Calculated properties

a-InGaZnO4 (cooling rate 270 K/ps), O atom (bonded to 1 In, 1 Ga and 2 Zn; 3.59 Å from the defect) at an O vacancy (charge +2; the missing O was bonded to 1 In and 2 Ga; nearest metals Ga at 2.1 Å, In at 2.2 Å, Ga at 2.4 Å, Zn at 3.0 Å and Ga at 3.0 Å)
functional: r²SCAN
remark: not checked against measurements; a learned potential made the glass; includes a lasting rearrangement of the glass; without the cell's charged background, about 0.2 eV higher per unit of positive charge; with the core hole its sign may differ
initial-state O 1s binding-energy shift (relative to its element's mean in the defect-free film): 0.17 eV
initial-state O 1s binding-energy shift (relative to the same atom without the defect): 0.02 eV

TaN [P-6m2], B migration by the interstitial mechanism, at rest B takes a site of N and pushes that atom out, in the slowest direction, along [001]
functional: PBEsol + harmonic transition-state theory on rescaled r2SCAN geometries and vibrations
remark: not checked against measurements; the path seems to pass a lower site, so the real barrier is higher; most of the impurity would be trapped at vacancies, so a measured diffusivity would be lower; reaching this path from the most stable site may cost more
log10 of the diffusivity in m²/s (100 °C): -48.5
log10 of the diffusivity in m²/s (400 °C): -29.5
log10 of the diffusivity in m²/s (800 °C): -20.7
activation energy of diffusion (Arrhenius slope at 400 °C): 3.15 eV
log10 of the diffusion prefactor D0 in m²/s (400 °C): -5.9

180° wall between polar domains on the (10-10) plane of wurtzite Al0.667Sc0.167Y0.167N, IDB* boundary (zigzag), random-alloy model with 216 sites, one configuration only
functional: LDA on r2SCAN+rVV10 geometries
remark: not checked against measurements
wall energy: 153 mJ/m²
mean barrier for the wall to move one step, held flat: 353 mJ/m²

reaction Al(CH3)3* → Al(CH3)2* + CH3* on Al/Ni-terminated NiAl(110) precovered with 5.3 CH3 per nm², 0.94 nm² surface supercell
functional: RPBE//rev-vdW-DF2
remark: the saddle has no imaginary mode on a rigid slab; the reactant is unbound in this method, so this means little
activation barrier from the adsorbed reactant: 0.15 eV

t-HfO2:Ca (P42/nmc) with 3.12% Ca on the cation sublattice and 1.56% charge-compensating V_O on the O sublattice, 0% biaxial strain relative to the polar phase's (111) plane, lowest-energy orientation for this phase, one Hf31CaO63 SQS cell
functional: HSE06 on r2SCAN+rVV10 geometries
remark: not checked against measurements; the tetragonal cell is distorted, and is tetragonal only on average
calculated band gap (counting any defect levels): 5.80 eV

a-InZnO (In:Zn = 1:2), In atom (neighbours O at 2.13, 2.14, 2.14, 2.21, 2.21 and 2.51 Å; nearest metal Zn at 3.14 Å; 4.32 Å from the defect) at interstitial H (charge 0; as H on metal; nearest metals Zn at 1.7 Å, Zn at 1.8 Å, Zn at 2.9 Å, In at 3.1 Å and Zn at 3.2 Å)
functional: r²SCAN
remark: a learned potential made the glass; this form is never the stable one in HSE06
net s spin on the atom (in its PAW sphere): -0.001 electrons
net p spin on the atom (in its PAW sphere): -0.001 electrons
net d spin on the atom (in its PAW sphere): 0.001 electrons

(110) facet of IrAl, Al/Ir-terminated, with adsorbed CH, 1.02 nm² surface supercell
functional: rev-vdW-DF2
remark: not checked against measurements; the surface itself rearranges
mean formation energy per adsorbate (7.8 per nm², against CH4(g) and H2(g)): 1.75 eV
mean formation energy per adsorbate (9.8 per nm², against CH4(g) and H2(g)): 1.88 eV
mean formation energy per adsorbate (10.8 per nm², against CH4(g) and H2(g)): 1.97 eV

acetic acid adsorbed on Si0.5Ge0.5(100)-(2×1), with one H on each dimer atom, coverage 0.82 per nm², reacted: C2H5O2 (with H from the surface, on Si)
functional: RPBE-D3//r2SCAN+rVV10
remark: not checked against measurements; one random arrangement of the alloy; other products may be lower
reactive adsorption energy from the gas (negative if exothermic): -0.80 eV

amorphous Ga2O3, O atom (bonded to 3 Ga; 3.75 Å from the defect) at an O vacancy holding two H (charge 0; as two H on metals; the missing O was bonded to 3 Ga; nearest metals Ga at 1.6 Å, Ga at 1.8 Å, Ga at 2.7 Å, Ga at 2.8 Å and Ga at 3.4 Å)
functional: r²SCAN
remark: not checked against measurements; a learned potential made the glass; with the core hole its sign may differ
initial-state O 1s binding-energy shift (relative to its element's mean in the defect-free film): 0.04 eV
initial-state O 1s binding-energy shift (relative to the same atom without the defect): -0.16 eV

wurtzite ZnO with Hf on 4.17% of the cation sites and compensating vacancies on 4.17% of the cation sites, stress-free, one quasi-random Zn44Hf2O48 cell
functional: HSE06
remark: not checked against measurements
static permittivity perpendicular to c (at fixed strain): 8.46
static permittivity along c (at fixed strain): 10.40

SiFI2* ⟶ SiFI* + I* at the Si-terminated (011) facet of PtSi (lattice constants b < a < c)
functional: optB88-vdW//rev-vdW-DF2
remark: not checked against measurements
reaction energy (each species adsorbed separately): -0.43 eV

amorphous In-Ga-Zn-O (In:Ga:Zn = 1:1:2), Ga atom (neighbours O at 1.81, 1.86 and 1.87 Å; nearest metal Ga at 2.88 Å; 1.53 Å from the defect) with the most spin in its sphere at an O vacancy (charge +1; the missing O was bonded to 2 Ga and 1 Zn; nearest metals Ga at 1.5 Å, Ga at 1.8 Å, Zn at 2.0 Å, In at 3.2 Å and Zn at 3.2 Å)
functional: HSE06 on r2SCAN geometries
remark: a learned potential made the glass; the structure isn't a minimum in HSE06; this form is never the stable one in HSE06
net s spin on the atom (in its PAW sphere): 0.065 electrons
net p spin on the atom (in its PAW sphere): 0.106 electrons
net d spin on the atom (in its PAW sphere): 0.011 electrons